DFT results

Calculations on Im-3m Fe(110) on Fm-3m BaF2(110) with r2SCAN+rVV10 (remark: this method failed a lab check: work of separation) yield an interfacial work of separation of 0.40 J/m2.
Calculations on a stack of two ZnAs2O4 monolayers with r2SCAN+rVV10 yield a work of adhesion of 0.356 J/m2, an in-plane interlayer spring constant per unit area (k_∥) of 24.1 GPa/nm and a vertical distance between the layers' facing surface atoms of 2.928 Å.
Calculations on a C2/c LiTa3O8(010)/P63mc GaN(10-10) junction with r2SCAN+rVV10 yield an interfacial work of separation of 2.11 J/m2, a minimum distance across the interface d_min of 1.91 Å and an interfacial dipole of 0.25 eV.
With r2SCAN+rVV10, we obtain for a film of CuPd(110) on LaAlO3(11−20) (rhombohedral perovskite structure) (remark: this method failed a lab check: a work of adhesion's change between two substrates) an interfacial work of separation of 1.41 J/m2, a work of adhesion (capped at twice the metal surface energy) of 1.41 J/m2 and a contact angle of 106 degrees.
With r2SCAN+rVV10, we obtain for a P63/mmc BN(0001)/P63/m LaBr3(10-10) junction an interfacial work of separation of 0.18 J/m2, a minimum distance across the interface d_min of 3.31 Å and an interfacial dipole of -0.07 eV.
With r2SCAN+rVV10, we obtain for a P63/mmc Ti2AlN(0001)/P-62m Pd2Si(0001) junction an interfacial work of separation of 4.19 J/m2, a minimum distance across the interface d_min of 2.48 Å and a contact potential V_c of 0.39 eV.
With r2SCAN+rVV10, we obtain for Pt(111) on HfO2(101) (tetragonal zirconia structure) (remark: this method failed a lab check: a work of adhesion's change between two substrates) an interfacial work of separation of 1.30 J/m2, a work of adhesion (capped at twice the metal surface energy) of 1.30 J/m2 and a contact angle of 112 degrees.
With r2SCAN+rVV10, we obtain for a R-3c Zr3O(10-11)/I-4 Zr3Te(100) junction an interfacial work of separation of 3.25 J/m2, a minimum distance across the interface d_min of 2.20 Å and a contact potential V_c of -0.07 eV.
Calculations on a F-43m AlP(110)/F-43m SiGe(110) junction, fit 2 with r2SCAN+rVV10 yield an interfacial work of separation of 1.81 J/m2, a closest atomic contact across the interface of 2.31 Å and an interfacial dipole of -0.28 eV.
Calculations on a R-3 CaMgC2O6(21-34)/P42/mnm GeO2(110) junction with r2SCAN+rVV10 yield an interfacial work of separation of 1.20 J/m2, a minimum distance across the interface d_min of 1.89 Å and an interfacial dipole of -1.77 eV.
With r2SCAN+rVV10, we obtain for a film of Sn(100) on Ta-terminated TaN(10−12) (tungsten carbide structure) an interfacial work of separation of 2.86 J/m2, a contact angle of 0 degrees and an interface spacing of 2.02 Å.
Calculations on a P2/c YTaO4(001)/Fm-3m AgCl(110) junction with r2SCAN+rVV10 yield an interfacial work of separation of 0.91 J/m2 and a minimum distance across the interface d_min of 2.24 Å.